r2SCAN+rVV10 gives rock-salt ScBi (Fm-3m) a formation energy from the elements of -0.9 eV/atom.
r2SCAN+rVV10 predicts that monoclinic Ba₃I₈In₂ (C2, #5) has a magnetization M of 0.0 μB/atom.
r2SCAN+rVV10 predicts that tetragonal Au₄CaZn₂ (I4/mmm, #139) has an atomic volume of 18 A^3/atom.
r2SCAN+rVV10 predicts that rhombohedral Pb₂PoSe (R3̄m, #166) has an atomic volume of 32 A^3/atom.